GGA-PBEsol predicts that F diffusion along the coincidence interface of Rh(111) with β-Si3N4(0001) (matched at 25:3 surface cells, rotated by 30°, Si3N4 strained by 2% and 2%) (remark: the same calculation in r2SCAN missed its lab check; an idealized interface; metastable, as the host can rebuild around the defect) has a barrier to interstitial diffusion of F along [1̄01] of 1.76 eV and a barrier to interstitial diffusion of F along [12̄1] of 1.76 eV.